[Hg(H2O)6]²⁺ + NH2OH ⇌ [Hg(NH2OH)(H2O)5]²⁺ + H2O in water, ligand, in any protonation state: hydroxylamine by ωB97M-V/C-PCM//B3LYP-D4 with no outer waters (remark: the same calculation in ωB97M-V/SMD missed its lab check) → base-10 logarithm of the binding constant K at 25 °C 6.0